Computed values

formula  case  theory  remark  Ge 3d5/2 BE shift from Ge with 4 bonded Cl neighbors in GeCl4 vapor [eV]
a-HfO2 functionalized with OH at 6.7 groups/nm²  Ge atom (bonded to 4 Cl, and to 2 O of the surface) of intact adsorbed GeCl4, adsorption density 0.84 nm⁻²  PBEsol ΔSCF on r²SCAN+rVV10 geometries  not checked against measurements; one small patch, and a learned potential made the glass; a 3p hole stands in for the 3d one; at best metastable, as a reacted form is lower  -2.96